{"formula": "YAuO2", "sg": "P63/mmc", "case": "-1.5% uniaxial strain along [11-20]", "xc": "PBEsol", "remark": "without LO-TO splitting", "highest-frequency Γ mode without LO–TO splitting [cm-1]": 685}
{"formula": "C2 Pb1 Si1", "sg": "Pmm2", "xc": "LDA", "density of electronic states g(E) within roughly 0.2 eV on either side of the Fermi level [states/eV per atom]": 0.324}
{"formula": "ZnIn2GeAs4", "sg": "I-42m", "xc": "r2SCAN", "remark": "doubtful: differences from other cells or methods may come from unequal k-meshes, smearings or other settings", "elastic stiffness coefficient c44 [GPa]": 45.89}
{"formula": "wurtzite ZnTe", "sg": "P63mc", "case": "-1% uniaxial strain along [11-20]", "xc": "AM05", "harmonic mean of the directional hole effective masses [m0]": 0.238, "energy difference ΔE with respect to the unstrained lattice [meV atom⁻¹]": 0.594, "axial stress under uniaxial loading (tensile positive) [GPa]": -0.675, "experiment": "unstrained ZnTe (F-43m): hole mass = 0.65 m_e (298 K)"}